Simulation summary

Q: What does r²SCAN on HSE06 geometries give for Ga on Zr's site next to N on O's site in monoclinic ZrO2 (P21/c) (charge +1, spin 1/2, on the O site with 3 Zr at a mean 2.09 Å, about C1 symmetry, nucleus: O with 3 Zr at 2.03 to 2.19 Å, 2.84 Å from the atom with the most spin) (remark: this charge is never the stable one)?
A: The ¹⁷O C$_{Q}$ is 0.66 MHz and the site spin magnetisation (Voronoi-cell integration) is 0.021 electrons.

Task: estimate the r²SCAN on HSE06 geometries result for a tantalum substitutional on aluminum in sapphire (Al$_{2}$O$_{3}$) (charge 0, spin 1, about C3 symmetry, nucleus: O with 3 Al at 1.84 to 2.01 Å and 1 Ta at 2.11 Å, 2.11 Å from the atom with the most spin, mean of 3 alike).
Answer: ¹⁷O C$_{Q}$ 2.51 MHz and site spin magnetisation (Voronoi-cell integration) 0.055 electrons